crystal; system; functional; remark; ΔEB(O 1s, initial state) with respect to the pristine-film O average [eV]; O 1s binding energy shift in the initial-state approximation, relative to the same atom without the defect [eV]
melt-quenched amorphous InGaZnO₄ (quench rate 3 K/ps); "O atom (of a hydroxyl; neighbours Zn at 1.97 Å (which has 4 O), Zn at 2.05 Å (4 O), In at 2.23 Å (6 O); H at 0.988 Å; 0.99 Å from the defect) at interstitial H (charge +1; as a hydroxyl; nearest metals In at 2.3 Å, Zn at 2.4 Å, Zn at 2.4 Å, Ga at 2.7 Å and In at 2.8 Å)"; r2SCAN; "not checked against measurements; a learned potential made the glass; includes a lasting rearrangement of the glass; without the cell's charged background, about 0.2 eV higher per unit of positive charge; with the core hole its sign may differ"; 0.63; 1.55